Calculated properties

When a neutral H interstitial in TiNb2Zn6 in P6/mmm (27-atom cell, from the pure elements) is calculated with GGA-PBEsol, the formation enthalpy is -0.08 eV. When the (010) surface plane of arsenopyrite-type FeAsTe (12.1 Å thick film) is calculated with v2-sregTM, the theoretical minimum vertical band gap is 0.349 eV. When Ba3LaY3O9 in R3 is calculated with mBEEF (remark: doubtful: it includes the strain energy of another functional's geometry), the energy of mixing ΔE_mix (reference states: Ba₃Y₄O₉ and Ba₃La₄O₉, both in space group R3) is 2.193 meV atom⁻¹. We ran HSE06 hybrid DFT on the (100) surface plane of tetragonal Ti₆C₂N in P4₂/mnm (5.0 Å thick film) and found that its theoretical energy band gap is 0.00 eV. We ran DFT-LDA on MgNbCo2 in Fm-3m (remark: doubtful: it includes the strain energy of another functional's geometry) and found that its heat of formation is -0.08 eV atom⁻¹. We ran WC on trigonal Ga₃BN₂P₂ in P3m1 and found that its mean density of states in a window of roughly ±0.2 eV centred on EF is 0.055 states/eV per atom. When the (101̄0) surface plane of hexagonal Hf₅MoN₆ in P6̄2m (9.2 Å thick film) is calculated with HSE06 hybrid DFT, the mean density of states in a window of roughly ±0.2 eV centred on EF is 0.288 states/eV per atom. When a neutral vacancy on the Se sublattice (next to 1 In) in trigonal YInSe₃ in P3m1 (35-atom supercell, elemental reference states) is calculated with HSE06+D3(BJ) (remark: doubtful: it includes the strain energy of another functional's geometry), the formation enthalpy is 2.42 eV. When the (100) surface plane of orthorhombic Ti₃Co in Imm2 (7.1 Å thick film) is calculated with GGA-PBEsol, the mean density of states in a window of roughly ±0.2 eV centred on EF is 1.424 states/eV per atom. When a nanosheet of monoclinic VSnSSe₃ in Pm (1-layer-thick film) is calculated with r2SCAN+D3(BJ), the average distance from each atom to its closest neighbor is 2.494 Å, the thickness d from the bottommost to the topmost atom is 3.082 Å, the lattice constant a is 3.541 Å and the cell length b is 6.481 Å. We ran PET-OMat-S (machine-learned potential) on the (100) surface plane of tetragonal LaAuZn₂Ge in I4mm (6.3 Å thick film) (remark: doubtful: the cell's symmetry or starting geometry may have kept it from a lower structure) and found that its E_surf is 1.00 J/m2. We ran AM05 on NiAgF2 in R-3m and found that its magnetization M is 0.48 μB per atom. When orthorhombic FrNa₂Bi in Pmmn is calculated with GGA-PBEsol, the average volume per atom is 40.7 Å^3/atom. We ran r2SCAN meta-GGA on MgCd3Se4 in P-43m and found that its CBM effective mass is 0.14 mₑ. When lacunar spinel V4GaSe8 in F-43m is calculated with PBEsol+DMFT, the largest persistent d-electron local moment in the paramagnet is 0.906 μB and the largest instantaneous d-electron local moment is 2.027 μB. When In5SnSb3Te in P1 is calculated with PET-OMat-S (machine-learned potential), the average volume per atom is 37.2 Å^3/atom.